First-principles data

With r2SCAN+rVV10, we obtain for monoclinic AgBSe₂ (space group C2/m) a mh* (DOS) of 0.80 m0, an effective DOS Nv (T = 300 K) of 1.8e+19 cm^-3 and an energy separation ΔE to the next valence band of 1.95 eV. Calculations on CaGa2Ge2 (space group P-3m1) with DFT (r2SCAN) yield a CIE L* of 76, a colour parameter a* of 3, a colour coordinate b* of -6 and a metric chroma C*ab of 7.